Task: estimate the MACE-MPA-0 (machine-learned potential) result for SrY4Rh5 [P4/mmm].
Answer: VRH shear modulus G 35.07 GPa, Young's modulus E in the Hill approximation 93.28 GPa, stiffness matrix element C11 141.8 GPa, stiffness matrix element C12 67.51 GPa, stiffness matrix element C13 64.71 GPa and stiffness matrix element C33 144.5 GPa

Q: What does HSE06 hybrid DFT give for BaCu2Si(100) surface [Pmmn] (4.2 Å thick film) (remark: doubtful: it includes the strain energy of another functional's geometry)?
A: The surface energy γ is 0.83 J m⁻².

Q: What does MS1 give for a Mo substitutional on Pd (MoPd) in L12 Pd3Sn [Pm-3m] (1 out of 24) (remark: doubtful: the moment doesn't fit the electron count, so bands are partly filled on this k-mesh)?
A: The total magnetic moment per cell is 2.882 μ_B and the largest on-site spin moment is 1.723 μ_B.

Q: What does DFT (PBEsol) give for cubic titanium hydride(111) surface (12.6 Å thick film)?
A: The surface energy γ is 1.54 J m⁻².